First-principles data

Compound  Case  Theory  Remark  E_elec(products) − E_elec(reactants) [eV]  Gibbs reaction energy at 200 °C, all gases at 1 bar each [eV]  Gibbs reaction energy at 300 °C, all gases at 1 bar each [eV]  Gibbs reaction energy at 400 °C, all gases at 1 bar each [eV]
the reaction Ni(iPr-dad)2(g) + 25/2 O2(g) → Ni(s) + 12 CO2(g) + 4 HCN(g) + 13 H2(g) + H2O(g)  iPr-dad: 1,4-diisopropyl-1,4-diazabutadiene  RPBE//rev-vdW-DF2  this method missed its lab check, putting depositions too far uphill  -41.49  -54.43  -56.59  -58.79
the reaction 2 WOCl4(g) + 3/2 Si2H6(g) → W(s) + WO2Cl2(g) + 3 SiCl2(g) + 9/2 H2(g)  -  rev-vdW-DF2  this method missed its lab check, putting depositions too far uphill  1.12  -2.37  -3.03  -3.68